With DD-PBE0 on HSE06 geometries, we obtain for S incorporated on the O sublattice complexed with Lu incorporated on the Hf sublattice (SO–LuHf) in m-HfO2 (charge 0, spin 1/2, on the O site with 3 Hf at a mean 2.08 Å, about C1 symmetry, nucleus: O with 3 Hf at 2.08 to 2.15 Å, 2.57 Å from the atom with the most spin) (remark: this charge is never the stable one) a ¹⁷O isotropic hyperfine coupling constant of -6.92 MHz, an electron–nuclear dipolar coupling constant T for ¹⁷O (A∥ = A_iso + 2T) of -5.08 MHz, a ¹⁷O nuclear quadrupole coupling e²Qq/h of -1.36 MHz and a net spin within the atom's Voronoi cell of 0.030 electrons. Calculations on Hf incorporated on the Zr sublattice complexed with Ge incorporated on the Zr sublattice (HfZr–GeZr) in monoclinic ZrO2 (P2_1/c) (charge +1, spin 1/2, about C1 symmetry, nucleus: O with 1 Hf at 2.13 Å and 2 Zr at 2.21 to 2.22 Å, with the most spin) with hybrid DFT (HSE06) yield a ¹⁷O isotropic hyperfine coupling constant of -50.2 MHz, an electron–nuclear dipolar coupling constant T for ¹⁷O (A∥ = A_iso + 2T) of -119 MHz, a ¹⁷O nuclear quadrupole coupling e²Qq/h of -12.6 MHz, an asymmetry parameter η of 0.07, a net spin within the atom's Voronoi cell of 0.767 electrons and a l = 0 projected spin population in the atom's PAW sphere of 0.012 electrons. Calculations on Hg incorporated on the Al sublattice (HgAl) in corundum (Al2O3) (charge 0, spin 1/2, about C1 symmetry, nucleus: O with 3 Al at 1.83 to 1.96 Å and 1 Hg at 2.28 Å, 2.69 Å from the atom with the most spin) with r2SCAN on HSE06 geometries (remark: in a test radical the isotropic part was over 25% off the all-electron value) yield a ¹⁷O isotropic hyperfine coupling constant of -14.5 MHz and an electron–nuclear dipolar coupling constant T for ¹⁷O (A∥ = A_iso + 2T) of -13.8 MHz. Calculations on Hf incorporated on the Si sublattice complexed with Ge incorporated on the Si sublattice (HfSi–GeSi) in alpha-quartz SiO2 (charge -1, spin 1/2, about C1 symmetry, nucleus: O with 1 Si at 1.61 Å, 1 Ge at 1.96 Å and 1 Hf at 2.55 Å, 1.96 Å from the atom with the most spin) with r2SCAN on HSE06 geometries (remark: a lower, rearranged state exists; in a test radical the isotropic part was over 25% off the all-electron value) yield a ¹⁷O isotropic hyperfine coupling constant of -138 MHz and an electron–nuclear dipolar coupling constant T for ¹⁷O (A∥ = A_iso + 2T) of -24.9 MHz. Calculations on Ge incorporated on the Y sublattice complexed with Al incorporated on the Y sublattice (GeY–AlY) in cubic Y2O3 (Ia-3) (charge 0, spin 1/2, on the Y site with 6 O at a mean 2.28 Å and the Y site with 6 O at a mean 2.28 Å, about C1 symmetry, nucleus: O with 1 Ge at 1.86 Å and 3 Y at 2.36 to 2.47 Å, 1.86 Å from the atom with the most spin) with DD-PBE0 on HSE06 geometries (remark: this charge is never the stable one) yield a ¹⁷O isotropic hyperfine coupling constant of -34.6 MHz, an electron–nuclear dipolar coupling constant T for ¹⁷O (A∥ = A_iso + 2T) of -10.3 MHz, a ¹⁷O nuclear quadrupole coupling e²Qq/h of -4.93 MHz and a net spin within the atom's Voronoi cell of 0.062 electrons. With DD-PBE0 on HSE06 geometries, we obtain for W incorporated on the Hf sublattice complexed with C incorporated on the O sublattice (WHf–CO) in ordered Hf0.5Zr0.5O2 (Pc) (polar orthorhombic phase, Hf and Zr in alternate (001) planes, charge -1, spin 1/2, on the O site with 1 Hf and 2 Zr at a mean 2.11 Å, about C1 symmetry, nucleus: O with 1 Hf at 2.04 Å, 1 W at 2.09 Å and 1 Zr at 2.11 Å, 2.09 Å from the atom with the most spin) a ¹⁷O isotropic hyperfine coupling constant of -1.57 MHz, an electron–nuclear dipolar coupling constant T for ¹⁷O (A∥ = A_iso + 2T) of -5.23 MHz, a ¹⁷O nuclear quadrupole coupling e²Qq/h of -2.37 MHz and a net spin within the atom's Voronoi cell of 0.051 electrons. Calculations on Os on Ti's site in rutile TiO2 (P42/mnm) (charge +3, spin 1/2, about D2h symmetry, nucleus: O with 1 Os at 1.88 Å and 2 Ti at 2.07 to 2.09 Å, 1.88 Å from the atom with the most spin, mean of 4 alike) with PBEsol on HSE06 geometries yield a ¹⁷O isotropic hyperfine coupling constant of -0.46 MHz, an electron–nuclear dipolar coupling constant T for ¹⁷O (A∥ = A_iso + 2T) of -13.4 MHz, a ¹⁷O nuclear quadrupole coupling e²Qq/h of -1.93 MHz and a net spin within the atom's Voronoi cell of 0.084 electrons. Calculations on Ti on La's site in hexagonal La2O3 (P-3m1) (charge 0, spin 1/2, about Cs symmetry, nucleus: O with 5 La at 2.45 to 2.80 Å, 3.35 Å from the atom with the most spin) with PBEsol on HSE06 geometries yield a ¹⁷O isotropic hyperfine coupling constant of -0.97 MHz, an electron–nuclear dipolar coupling constant T for ¹⁷O (A∥ = A_iso + 2T) of -0.09 MHz, a ¹⁷O nuclear quadrupole coupling e²Qq/h of 0.71 MHz and a net spin within the atom's Voronoi cell of 0.001 electrons.